{"compound": "trigonal Y7Rh6Sn23", "space_group": "P-3m1", "method": "r2SCAN", "average Y Bader charge [e]": 1.60, "average Rh Bader charge [e]": -1.13, "average Sn Bader charge [e]": -0.19}
{"compound": "hexagonal NdHg2", "space_group": "P6/mmm", "method": "r2SCAN", "average Nd Bader charge [e]": 1.49, "average Hg Bader charge [e]": -0.74}
{"compound": "hexagonal K2Mn3V2O8(CO3)", "space_group": "P6_3/m", "method": "r2SCAN+U", "average K Bader charge [e]": 0.87, "average Mn Bader charge [e]": 1.60, "average V Bader charge [e]": 2.26, "average C Bader charge [e]": 2.36, "average O Bader charge [e]": -1.22}
{"compound": "tetragonal La2Pd4AgAl3", "space_group": "P-4m2", "method": "r2SCAN", "average La Bader charge [e]": 1.60, "average Pd Bader charge [e]": -1.71, "average Ag Bader charge [e]": -0.36, "average Al Bader charge [e]": 1.34}
{"compound": "tetragonal Ra2YO3Cl", "space_group": "P4/nmm", "method": "r2SCAN", "average Ra Bader charge [e]": 1.58, "average Y Bader charge [e]": 2.13, "average O Bader charge [e]": -1.48, "average Cl Bader charge [e]": -0.84}
{"compound": "Mg2ZrCo", "space_group": "P4mm", "method": "r2SCAN", "average Mg Bader charge [e]": 0.82, "average Zr Bader charge [e]": 0.63, "average Co Bader charge [e]": -2.28}
{"compound": "TaRu3", "space_group": "P-6m2", "method": "r2SCAN", "average Ta Bader charge [e]": 0.64, "average Ru Bader charge [e]": -0.21}
{"compound": "monoclinic TlCr3V2S8", "space_group": "Cm", "method": "r2SCAN", "average Tl Bader charge [e]": 0.71, "average Cr Bader charge [e]": 1.39, "average V Bader charge [e]": 1.50, "average S Bader charge [e]": -0.99}
{"compound": "cubic MgPdAgAl", "space_group": "F-43m", "method": "r2SCAN", "average Mg Bader charge [e]": 1.61, "average Pd Bader charge [e]": -1.69, "average Ag Bader charge [e]": -1.12, "average Al Bader charge [e]": 1.20}
{"compound": "monoclinic SrAlSn2", "space_group": "P2_1/m", "method": "r2SCAN", "average Sr Bader charge [e]": 1.40, "average Al Bader charge [e]": 0.90, "average Sn Bader charge [e]": -1.15}
{"compound": "tetragonal NiPt6Sn", "space_group": "P4/mmm", "method": "r2SCAN", "average Ni Bader charge [e]": 0.65, "average Pt Bader charge [e]": -0.31, "average Sn Bader charge [e]": 1.24}
{"compound": "CsNb6I11", "space_group": "P6322", "method": "r2SCAN+rVV10", "average Cs Bader charge [e]": 0.86, "average Nb Bader charge [e]": 0.88, "average I Bader charge [e]": -0.56}